When orthorhombic AlNb3CN3 [Pmm2, No. 25] is calculated with optB88-vdW (remark: doubtful: it includes the strain energy of another functional's geometry), the E_f is -0.99 eV per atom. We ran rSCAN on B1 AlN and found that its E_f is -1.46 eV per atom. Experimentally, AlN (P63mc) has a formation enthalpy of -76.47 kcal/mol (single crystal, 298.15 K, direct nitridation calorimetry). When GaBP2 [P3m1] (+0.8% biaxial strain in the (0001) plane) is calculated with PBE+D3(BJ), the lowest optical-branch frequency at the BZ center (negative for an imaginary mode) is 111.8 cm^-1. When w-BN ((0001) in-plane biaxial strain of +3%) is calculated with DFT-PBEsol, the lowest optical-branch frequency at the BZ center (negative for an imaginary mode) is 464.6 cm^-1 and the average high-frequency dielectric constant is 4.628. When unstrained BN (phase not stated) is measured, the electronic permittivity is 4.5 (optical dielectric constant). We ran DFT-PBE on tetragonal Al2TiYO6 [I-42m, No. 121] (cell parameters taken from YLuAl2O6) and found that its magnetic moment per atom is 0.10 μB per atom. We ran DFT-HSE06 on monoclinic MoWCo2O8 [P2, No. 3] and found that its theoretical energy band gap is 2.56 eV. We ran r2SCAN+D3(BJ) on tetragonal Al4GaP5 [I-4, No. 82] and found that its theoretical direct band gap is 2.414 eV. When monoclinic RhCoBa3O6 [C2/c, No. 15] is calculated with DFT-r2SCAN, the highest spin magnetic moment among all atomic sites is 2.760 Bohr magnetons. We ran DFT (LDA) on Ta [Im-3m] and found that its DOS within ~0.2 eV of EF is 1.265 states/eV per atom and its average band velocity magnitude at EF is 6.405 10⁵ m/s. We ran DFT (LDA) on rhombohedral TiSnO2 [R-3m, No. 166] and found that its average band velocity magnitude at EF is 4.622 10⁵ m/s. When monoclinic Cu3GeO4 [Cm, No. 8] (cell parameters taken from Sn3GeO4) is calculated with rev-vdW-DF2, the DOS within ~0.2 eV of EF is 0.768 states/eV per atom. When rhombohedral MgNi4Mn2Si [R-3m, No. 166] is calculated with SevenNet-l3i5 (machine-learned potential), the arithmetic mean of the Voigt and Reuss shear moduli is 32.25 GPa, the Hill Young's modulus EH is 89.05 GPa, the elastic constant C11 is 225.4 GPa, the elastic constant C12 is 104.4 GPa, the elastic constant C13 is 77.52 GPa and the elastic constant C33 is 169.5 GPa.